Calculated properties

At the PBE+D3(BJ) level, TaTe2 (space group P6_3/mmc) shows a D(E) averaged from about 0.2 eV below to about 0.2 eV above E_F of 0.750 states/eV per atom.
According to PBEsol, a neutral Al interstitial in Al2S3 (space group R-3c) (periodic cell with 30 atoms) (remark: doubtful) has a total magnetic moment per cell of 0.241 Bohr magnetons and a highest spin magnetic moment among all atomic sites of 0.015 Bohr magnetons.
According to r2SCAN, InGaAsBi (11-20) (space group R3m) (8.8 Å thin film) has an average nearest-neighbour interatomic distance of 2.564 Å, an extent of the slab's atomic coordinates along the surface normal of 7.432 Å and a smallest interatomic separation of 2.420 Å.
According to r2SCAN, cinnabar-type CdTe (10-10) (5.2 Å thin film) (remark: doubtful: it includes the strain energy of another functional's geometry) has a γ_surf of 0.28 J/m2.
At the PBE level, TaWMo (1 0 0) (space group Fmm2) (6.3 Å thin film) shows a D(E) averaged from about 0.2 eV below to about 0.2 eV above E_F of 1.380 states/eV per atom.
According to PBE, InGa2P3 (space group Cmc2_1) has a mean atomic volume of 22.5 Å³/atom.
At the revPBE level, a Ge-for-Ga substitution in Sc2GaAlO6 (space group R3) (1/4 substitution) (remark: doubtful: it includes the strain energy of another functional's geometry) shows a substitution energy of 2.40 eV.
At the HSE06@PBE level, a two-dimensional structure of 2H-SnS2 (thickness 1 layer) shows a theoretical VBM–CBM gap of 2.37 eV. Measurements on SnS2 (P-3m1) find a band gap of 2.27 eV (monolayer).
At the LDA level, Zr2HfTiGe4Si4 (space group C2) (remark: doubtful: it includes the strain energy of another functional's geometry) shows a heat of formation of -0.58 eV per atom.
According to PET-OMat-S (machine-learned potential), omega-phase Ti (0001) (12.1 Å thin film) has a γ_surf of 1.76 J/m2. Experimentally, Ti (P63/mmc) has a mean surface energy of 1.7 J/m².
According to PET-MAD-S 1.6 (machine-learned potential), Nb2W3 (space group Fmmm) has a heat of formation of -0.04 eV per atom.
At the PBE+D3(BJ) level, As substituting for S (site 2 of 5) in Sn3S5Se (space group P3m1) (1 in 20) shows a total magnetic moment per cell of 1 Bohr magnetons and a highest spin magnetic moment among all atomic sites of 0.226 Bohr magnetons.
According to SevenNet-l3i5+D3(BJ) (machine-learned potential), LiOH (space group P4/nmm) has a heat of formation of -1.60 eV per atom. Experimentally, LiOH (P4/nmm) has a formation enthalpy of -484.93 kJ/mol, or -1.6753 eV/atom (298.15 K).
At the PBE level, GeHf2O6 (space group C222) shows a cell parameter a of 6.039 Å, a unit-cell parameter b of 10.12 Å and a lattice parameter c of 6.531 Å.
At the PBEsol level, TaNb3N4 (1 0 0) (space group Imm2) (4.4 Å thin film) shows a γ_surf of 3.30 J/m2.
At the r2SCAN level, Ta2O5 (space group Cmmm) shows a heat of formation of -3.10 eV per atom. In experiments on Ta2O5 (β), the formation enthalpy is -489 kcal/mol, or -3.029 eV/atom (powder, 298.15 K, combustion bomb calorimetry).
At the PBEsol level, a neutral vanadium-site vacancy in TiVGe2Si2 (space group F222) (periodic cell with 36 atoms) shows a D(E) averaged from about 0.4 eV below to about 0.4 eV above E_F of 0.407 states/eV per atom.
At the LDA level, a neutral O interstitial in 4H-SiC (space group P63mc) (under -0.75% of biaxial strain in the (0001) plane, 32-atom cell, C-rich) (remark: doubtful: it includes the strain energy of another functional's geometry) shows a defect formation energy of 0.29 eV.
According to PBE+D3(BJ), Ga4TeSe3 (space group P3m1) has a cell parameter a of 3.853 Å and a lattice parameter c of 16.11 Å.
At the PBEsol+D3(BJ) level, In2SeS (space group P63mc) shows an electron band mass of 0.09 m_e.
At the PBE level, a two-dimensional structure of In3GaSe4 (remark: doubtful) shows an ionisation energy of 5.88 eV.
According to r2SCAN, a two-dimensional structure of TiCrS4 (space group P2/m) (number of layers: 2) has a magnetic moment of 0.36 Bohr magnetons per atom.
At the r2SCAN level, rutile VO2 (1 0 0) (space group P4_2/mnm) (9.1 Å thin film) shows a D(E) averaged from about 0.2 eV below to about 0.2 eV above E_F of 0.323 states/eV per atom, a spin polarization near E_F of 100 % and a highest spin magnetic moment among all atomic sites of 1.414 Bohr magnetons.
According to PBEsol, Mo substituting for Nb in Li2NbAsO6 (space group R3) (1 in 4) (remark: doubtful) has a total magnetic moment per cell of 0.998 Bohr magnetons and a highest spin magnetic moment among all atomic sites of 0.607 Bohr magnetons.
According to LDA, ZrTiSi2 (0 1 0) (space group Pmc2_1) (10.3 Å thin film) (remark: doubtful: it includes the strain energy of another functional's geometry) has a γ_surf of 2.75 J/m2.
According to HSEsol, CsCrAsPTe7 (space group P1) has a highest spin magnetic moment among all atomic sites of 3.311 Bohr magnetons.
According to revPBE, Mg3Zn3Te5Se (space group P31m) (remark: doubtful: it includes the strain energy of another functional's geometry) has a mixing energy relative to MgZnTe2 and MgZnSe2 in the P3m1 structure of 22.94 meV/atom.
At the SevenNet-l3i5 (machine-learned potential) level, Mn3ReNi8In4 (space group Pm-3m) shows a heat of formation of -0.01 eV per atom.
At the HSE06 level, CdHgTe2 (space group P-4m2) shows a theoretical VBM–CBM gap of 0.59 eV.
At the PBE level, a two-dimensional structure of WSeS (space group C2/m) (number of layers: 2) shows an ionisation energy of 5.01 eV.
According to r2SCAN+D3(BJ), Mg4S3Te (space group Pm) has a highest Gamma-point phonon wavenumber of the calculated cell of 381.1 cm^-1.
At the PBEsol level, the (100) surface of TiTaSi2 (space group Immm) (3.6 Å film) (remark: doubtful) shows a D(E) averaged from about 0.2 eV below to about 0.2 eV above E_F of 0.965 states/eV per atom.